{"compound": "4H-silicon carbide", "system": "O-on-C substitution neighboring a P-on-Si substitution (O_C–P_Si), 4H polytype, charge +2, spin 1/2, on the hexagonal site of C and the quasi-cubic site of Si, about Cs symmetry, nucleus: C with 4 Si at 1.87 to 1.90 Å, 4.57 Å from the atom with the most spin, mean of 2 alike", "method": "HSE06", "A_iso(¹³C) [MHz]": 12.7, "b(¹³C) (where A∥ = a + 2b) [MHz]": 1.70, "N↑ − N↓ in the atom's Voronoi cell [electrons]": 0.017, "atomic s spin population ρs (PAW sphere) [electrons]": 0.002, "p-orbital spin population in the atom's PAW sphere [electrons]": 0.009}